Simulation summary

wurtzite aluminum nitride (P63mc, No. 186), Ga-Ge pair (Ga_{Al}–Ge_{Al}), in the q = -1 charge state by r2SCAN meta-GGA (remark: such values missed their lab check, which had only other elements) → aluminum 2p initial-state chemical shift in binding energy, referenced to the perfect lattice and averaged over the 3 atoms in the higher-valued of 2 distinct sets lying 4.1 Å from the centre of the defect -0.28 eV, initial-state Al 2p core-level shift ΔEB with respect to the perfect crystal for the atom at 4.6 Å from the defect centre -0.28 eV, initial-state Al 2p core-level shift ΔEB with respect to the perfect crystal for the atom at 5.0 Å from the defect centre -0.62 eV